First-principles data

RbGeI3 [Cc, #9] was studied in r²SCAN+rVV10, where its theoretical density equals 4.37 g cm⁻³ and its energy of cohesion equals 2.72 eV/atom.
Within GGA-PBE, Cr3B4 [Immm, #71] is found to have a theoretical density of 5.93 g cm⁻³, an energy above the convex hull of competing phases of 24 meV/atom, an energy of cohesion of 5.80 eV/atom and a DOS at EF of 0.68 per eV per atom. As measured, it has a density of 5.76 g/cm³ (theoretical density).
Within r²SCAN+rVV10, Tl2AlF5 [P4/mmm, #123] is found to have a theoretical density of 6.24 g cm⁻³, an energy above the convex hull of competing phases of 25 meV/atom and an energy of cohesion of 4.54 eV/atom.
Ca3Sc2O6 [C2/m, #12] was studied in r2SCAN meta-GGA, where its theoretical density equals 3.43 g cm⁻³ and its energy of cohesion equals 6.30 eV/atom.
Within vdW-DF-cx, SnGeO3 [R-3, #148] is found to have a theoretical density of 5.38 g cm⁻³ and an energy above the convex hull of competing phases of -11 meV/atom.
BaIr2B2 [I4/mmm, #139] was studied in GGA-PBE, where its theoretical density equals 10.07 g cm⁻³, its energy above the convex hull of competing phases equals -38 meV/atom, its energy of cohesion equals 6.32 eV/atom and its DOS at EF equals 0.25 per eV per atom.
Within GGA-PBE, Hf2CuSb3 [P-4m2, #115] is found to have a theoretical density of 9.89 g cm⁻³, an energy above the convex hull of competing phases of 37 meV/atom, an energy of cohesion of 4.42 eV/atom and a DOS at EF of 0.56 per eV per atom.
Within r2SCAN meta-GGA, Ba2Rh3In [Cm] is found to have a theoretical density of 7.39 g cm⁻³, an energy above the convex hull of competing phases of 30 meV/atom, an energy of cohesion of 4.11 eV/atom and a DOS at EF of 0.46 per eV per atom.